Simulation summary

compound, system, theory, remark, highest temperature of the ALD window (scanned from 50 to 400 °C) [°C]
Ru-on-Ru(101̄1) thermal ALD with the Ru(dmpd)2 half-cycle followed by the N₂H₄ half-cycle, "doses: 10 Pa for 2 s then 100 Pa for 10 s, with 5 s purges, dmpd: 2,4-dimethylpentadienyl", a mean-field microkinetic model on optB88-vdW//rev-vdW-DF2 (worse than guessing on published processes), "this model missed its lab check; the model has no sink for the precursor's carbon, so any that stays limits growth; no sign that the precursor is stable", 400
"thermal ALD of Pt on Pt(111) from Pt(MeCp)(CH3)3, then O2", "doses: 10 Pa for 2 s then 100 Pa for 10 s, with 5 s purges", a mean-field microkinetic model on rev-vdW-DF2 (worse than guessing on published processes), "this model missed its lab check; the model has no sink for the precursor's carbon, so any that stays limits growth; no sign that the precursor is stable; the precursor may go on decomposing, so the real window may end far lower; the film may be impure", 400
thermal atomic layer deposition of iridium on the Ir(100) surface from Ir(EtCp)(cod) followed by O₂, "doses: 10 Pa for 2 s then 100 Pa for 10 s, with 5 s purges, cod: 1,5-cyclooctadiene", a mean-field microkinetic model on r2SCAN+rVV10//rev-vdW-DF2 (worse than guessing on published processes), "this model missed its lab check; the model has no sink for the precursor's carbon, so any that stays limits growth; no sign that the precursor is stable", 400
"thermal ALD of Rh on Rh(111) from Rh(MeCp)(chd), then O₂, then NH₃", "doses: 10 Pa for 2 s then 100 Pa for 10 s then 100 Pa for 10 s, with 5 s purges, chd: 1,3-cyclohexadiene", a mean-field microkinetic model on r2SCAN+rVV10//rev-vdW-DF2 (worse than guessing on published processes), "this model missed its lab check; depends on steps whose barriers are unknown; the model has no sink for the precursor's carbon, so any that stays limits growth; no sign that the precursor is stable; the slab's lower magnetic state isn't used", 400